[r2SCAN on HSE06 geometries] AlN, Pt_Al, charge 0, spin 3/2, about C3v symmetry, nucleus: Pt with 4 N at 2.09 to 2.10 Å, part of the defect and with the most spin (remark: transition-metal guests' couplings missed their lab check; the orbital term is left out, and may be large; in a test radical the isotropic part was over 25% off the all-electron value): anisotropic ¹⁹⁵Pt hyperfine coupling constant b (A∥ = a + 2b) = -5.85 MHz